{"formula": "a shorted capacitor of tetragonal (P4mm) PbTiO3 (001) on SrO-ended SrRuO3(001) and under Ir(001)", "case": "17 cation planes thick, ending in TiO2, cubic perovskite SrRuO3 and fcc Ir strained to fit the film, abrupt single-domain model, polarized away from the top interface", "xc": "PBEsol on r2SCAN+rVV10 geometries", "remark": "the same calculation in HSE06 missed its lab check; carriers spilled into the film in r2SCAN+rVV10, so barriers and fields reflect a pinned band edge, not the interface", "n-type Schottky barrier with polarisation pointing away from the interface [eV]": 0.40, "electron injection barrier at the electrode to which the polarization points [eV]": -0.34, "φ_Bp at the interface where P points from the electrode into the film [eV]": 1.26, "hole SBH at the interface on the head side of the polarization vector [eV]": 2.00}
{"formula": "a shorted capacitor of wurtzite Al0.67Sc0.33N (0001) between Ru(0001) electrodes", "case": "8 cation planes thick, ordered alloy with zigzag chains of the rarer cation, hcp Ru strained to fit the film, abrupt single-domain model, with 1 N added for each outermost cation at its top interface, polarized toward the top interface", "xc": "PBEsol with a finer k-mesh on r2SCAN+rVV10 geometries", "remark": "the same calculation in HSE06 missed its lab check", "n-type Schottky barrier with polarisation pointing away from the interface [eV]": 1.25, "electron injection barrier at the electrode to which the polarization points [eV]": 1.65, "φ_Bp at the interface where P points from the electrode into the film [eV]": 1.64, "hole SBH at the interface on the head side of the polarization vector [eV]": 1.24}